{"compound": "PdAg₆", "space_group": "R3̄", "method": "HSE06", "bulk modulus [GPa]": 97}
{"compound": "GaFe₈P₄", "space_group": "I4/m", "method": "MACE-MPA-0 (machine-learned potential)", "remark": "without LO-TO splitting", "top optical phonon [cm⁻¹]": 355}